DFT (PBEsol) predicts that omeiite (OsAs2) (Pnnm) (+1.5% biaxial strain in the (010) plane, other dimensions held) has a reciprocal of the direction-averaged inverse hole effective mass of 1.155 m₀, an energy difference ΔE with respect to the unstrained lattice of 10.02 meV/atom and an avg. in-plane stress (+ = tension) of 6.155 GPa.
DFT (PBE) gives TiSiC2 (P3m1) a reciprocal of the direction-averaged inverse hole effective mass of 0.703 m₀, a GH of 82.26 GPa, a Young's modulus (Voigt–Reuss–Hill average) of 214.5 GPa, a c11 of 334.8 GPa and a c12 of 104.2 GPa.
revTPSS gives γ-triphosphorus pentanitride (remark: doubtful) a reciprocal of the direction-averaged inverse hole effective mass of 1.010 m₀.
DFT (PBE) predicts that Zr3N2O3 (Cmcm) (biaxially strained by +2.4% in the (001) plane, cell otherwise fixed) has a reciprocal of the direction-averaged inverse hole effective mass of 0.992 m₀, an energy difference ΔE with respect to the unstrained lattice of 19.79 meV/atom and an avg. in-plane stress (+ = tension) of 8.827 GPa.
DFT (PBE) gives GeSc4Te7 (P-3m1) (biaxially strained by +1.6% in the (0001) plane, cell otherwise fixed) a reciprocal of the direction-averaged inverse hole effective mass of 0.456 m₀.
DFT (PBEsol) gives ScInAl2N4 (Pm) (remark: doubtful) a reciprocal of the direction-averaged inverse hole effective mass of 2.551 m₀.
DFT (PBEsol) predicts that AlB4N5 (R3m) has a reciprocal of the direction-averaged inverse hole effective mass of 0.982 m₀.
DFT (PBEsol) gives ordered Cd0.5Zn0.5Te (Pmm2) (biaxially strained by +1.5% in the (001) plane, cell otherwise fixed) a reciprocal of the direction-averaged inverse hole effective mass of 0.140 m₀.
PBE+D3+SOC predicts that AgCu5I6 (Pm) has a reciprocal of the direction-averaged inverse hole effective mass of 0.393 m₀.
PBE+D3 predicts that Zn2Ge2AsP3 (C2) (at 3 GPa) has a reciprocal of the direction-averaged inverse hole effective mass of 0.191 m₀.
r2SCAN+D3(BJ) predicts that cubic cadmium(II) fluoride has a reciprocal of the direction-averaged inverse hole effective mass of 2.827 m₀.
DFT (PBEsol) predicts that Ba3SnNb2O9 (P-3m1) (+1.5% shear deformation between [11-20] and [1-100]) has a reciprocal of the direction-averaged inverse hole effective mass of 0.493 m₀, an energy difference ΔE with respect to the unstrained lattice of 0.644 meV/atom and a shear stress of 0.895 GPa.
r2SCAN+D4 gives antifluorite dimagnesium carbide (uniaxially strained by -3.6% along [001]) a reciprocal of the direction-averaged inverse hole effective mass of 0.431 m₀, an energy difference ΔE with respect to the unstrained lattice of 17.25 meV/atom and a uniaxial stress (tension positive) of -11.93 GPa.
r2SCAN meta-GGA gives thallium pyrovanadate (P-3m1) (uniaxially strained by +2% along [1-100]) a reciprocal of the direction-averaged inverse hole effective mass of 0.726 m₀.
vdW-DF-cx predicts that hexagonal boron nitride (remark: doubtful) has a reciprocal of the direction-averaged inverse hole effective mass of 0.889 m₀.
DFT (PBEsol) gives ordered Hf0.5Zr0.5O2 (Pc) (under 7.5 GPa pressure) a reciprocal of the direction-averaged inverse hole effective mass of 1.636 m₀.
DFT-LDA predicts that B2NP (R3m) (remark: doubtful: the gap is so narrow that the bands may be inverted) has a reciprocal of the direction-averaged inverse hole effective mass of 0.306 m₀.
DFT (PBEsol) gives KNiPS4 (P42/mnm) (+2% biaxial strain in the (001) plane) (remark: doubtful) a reciprocal of the direction-averaged inverse hole effective mass of 4.439 m₀.
r2SCAN meta-GGA gives rock-salt CsBr (Fm-3m) (remark: doubtful) a reciprocal of the direction-averaged inverse hole effective mass of 1.655 m₀.
PBE+D3(BJ) gives CuGaCl4 (P2/m) (remark: doubtful) a reciprocal of the direction-averaged inverse hole effective mass of 5.053 m₀.
r2SCAN meta-GGA gives Pb2HfSnO6 (P4/mmm) (under 15 GPa pressure) a reciprocal of the direction-averaged inverse hole effective mass of 0.491 m₀.
DFT (PBE) predicts that LaYAl2O6 (Imm2) (remark: doubtful) has a reciprocal of the direction-averaged inverse hole effective mass of 1.024 m₀.
DFT (PBE) gives beta-silicon nitride (biaxial ε∥ = +1%, (0001) plane) a reciprocal of the direction-averaged inverse hole effective mass of 1.105 m₀ and an avg. in-plane stress (+ = tension) of 5.307 GPa.
DFT (PBEsol) predicts that BaSrZr2O6 (P4/mmm) (biaxial ε∥ = -1.5%, (001) plane) (remark: doubtful) has a reciprocal of the direction-averaged inverse hole effective mass of 1.218 m₀.